Formula  Symmetry  System  Theory  Specific surface energy [J/m^2]
Ta12ScGd3O36 (100) surface  Cm  -  r2SCAN  1.17
β-IrTi (111) surface  Pm-3m  -  r2SCAN+rVV10  2.00
Hf5Ba6S16 (001) surface  I4/mmm  -  r2SCAN+rVV10  0.45
Lu2Rh3Ge  R-3m  (01-15) surface  r2SCAN  1.81